Simulation summary

SnPb$_{5}$S$_{6}$ [P-31m]
functional: DFT-PBEsol
calculated band-gap energy: 0.00 eV

ordered CdS$_{0.5}$Se$_{0.5}$ [Pmc2$_{1}$]
functional: hybrid DFT (HSE06)
calculated lowest direct band-gap energy E$_{dir}$: 1.831 eV

3R-YCuO$_{2}$, biaxially strained by -2% in the (11-20) plane
functional: DFT-PBEsol
lowest zone-center optical phonon frequency (negative if imaginary): 119.9 cm-1
average ε$_{∞}$: 5.132
long-wavelength index of refraction (isotropic average): 2.265

HfRuRhGa [F-43m], biaxially strained by +4.5% in the (001) plane
functional: HSEsol
DOS near E$_{F}$ (about ±0.2 eV): 0.074 states/eV per atom
E$_{strain}$: 74.56 meV per atom
average in-plane normal stress (+ tensile, − compressive): 17.20 GPa

In$_{2}$B$_{3}$AsBi$_{4}$ [R3m]
functional: DFT-PBEsol
cell volume per atom: 23.8 Å3/atom

Li3Tl2Br5 [C2/m], +0.5% biaxial strain in the (001) plane
functional: DFT (r2SCAN)
lattice constant a: 14.70 angstrom
b-axis lattice constant: 4.240 angstrom
c-axis lattice parameter: 10.13 angstrom
D$_{calc}$: 4.921 g/cm^3
average nearest-neighbor distance: 2.706 angstrom
min. Br–1NN distance: 2.508 angstrom

SrCd2PbTeSe3 [Pm]
functional: DFT-PBEsol
remark: doubtful
hole effective mass m$_{h}$* harmonically averaged over directions: 0.463 m_e

Nb$_{3}$Co$_{2}$Cu [P-3m1]
functional: r2SCAN+rVV10
DOS near E$_{F}$ (about ±0.2 eV): 0.804 states/eV per atom

TaW$_{5}$Ti$_{2}$ [I4/mmm]
functional: PET-OMat-S (machine-learned potential)
enthalpy of formation: -0.02 eV atom⁻¹

Ba2Sr2Ti2Te7Se [P1]
functional: DFT (LDA)
calculated band-gap energy: 0.92 eV

Cs$_{3}$YNb$_{2}$O$_{8}$ [P-3m1]
functional: DFT (LDA)
effective mass of electrons: 0.90 m_e

NbS [P-6m2]
functional: SevenNet-0 (machine-learned potential)
lowest zone-center optical phonon frequency (negative if imaginary): 210.0 cm-1

Mg$_{2}$HfS$_{3}$O [Cm]
functional: hybrid DFT (HSE06)
compression modulus: 39 GPa

W$_{2}$AlC [P6$_{3}$/mmc], constrained to the Ti$_{2}$AlC lattice
functional: DFT (r2SCAN)
ρ(300 K): 40.5 μΩ cm

NaBiHf2O6 [Imm2], +1% uniaxial strain along [001]
functional: hybrid DFT (HSE06)
d$_{max}$ from Bi to its first coordination shell: 2.706 angstrom
⟨ε$_{⊥}$⟩: -0.233 %

HfNbCAl [P6$_{3}$mc]
functional: HISS
DOS near E$_{F}$ (about ±0.2 eV): 0.250 states/eV per atom

SrCuAgSnSSe$_{3}$ [P1]
functional: hybrid DFT (HSE06)
calculated lowest direct band-gap energy E$_{dir}$: 1.423 eV

Ni3AgAu2In6 [R-3], +1.5% biaxial strain in the (0001) plane
functional: vdW-DF3-opt1
calculated band-gap energy: 0.00 eV

FeRh$_{2}$In [P4/mmm]
functional: DFT-PBEsol
enthalpy of formation: -0.19 eV atom⁻¹

Cd$_{3}$Mg$_{3}$S$_{4}$Se$_{2}$ [P3m1]
functional: r2SCAN+D3(BJ)
calculated lowest direct band-gap energy E$_{dir}$: 2.214 eV

BeHg$_{3}$Te$_{4}$ [I-42m]
functional: hybrid DFT (HSE06)
calculated band-gap energy: 0.79 eV

AgHg$_{2}$Ga [R3m]
functional: PET-MAD-S 1.6 (machine-learned potential)
G$_{VRH}$: 5.26 GPa
Hill Young's modulus E$_{H}$: 15.26 GPa
C$_{11}$: 51.68 GPa
C$_{12}$: 45.49 GPa
C$_{13}$: 49.05 GPa
C$_{33}$: 80.41 GPa

CaPt3Ga4 [P4/mmm]
functional: DFT (r2SCAN)
ρ(300 K): 17.6 μΩ cm

HfTaPt$_{10}$ [C2/m]
functional: DFT (r2SCAN)
remark: without LO-TO splitting
highest optical phonon frequency at Γ: 184 cm-1

ScAl$_{5}$N$_{6}$ [P31m]
functional: LAK
remark: doubtful: it includes the strain energy of another functional's geometry
enthalpy of formation: -1.62 eV atom⁻¹

Ca$_{2}$ScIO$_{6}$ [R3]
functional: DFT-PBEsol
enthalpy of formation: -2.33 eV atom⁻¹

VW2C2N [Amm2]
functional: PET-OMAD-S (machine-learned potential)
compression modulus: 343 GPa

wurtzite MgTe, +3% [11-20]/[1-100] shear strain
functional: DFT-PBEsol
E$_{strain}$: 1.017 meV per atom
tangential stress: 0.326 GPa

Mn$_{2}$OsSi [Pmmm], (100)-plane biaxial strain: +2.4%, cell clamped out of plane
functional: DFT (r2SCAN)
remark: doubtful: the run may have ended in a false, metastable or unconverged electronic or spin state
magnetic moment per atom: 1.56 Bohr magnetons per atom

ordered Ga$_{0.75}$Al$_{0.25}$Sb [Amm2], +2.4% [001] uniaxial strain, lateral dimensions fixed
functional: PET-OMAD-S (machine-learned potential)
remark: without LO-TO splitting
highest optical phonon frequency at Γ: 309 cm-1

Rb$_{2}$SeCl$_{4}$I$_{2}$ [I4/m]
functional: MACE-MPA-0 (machine-learned potential)
C$_{44}$: 2.48 GPa
Poisson's ratio ν$_{H}$ in the Hill approximation: 0.330

ordered Ta$_{0.75}$Nb$_{0.25}$S$_{2}$ [R-3m]
functional: rVV10
compression modulus: 46 GPa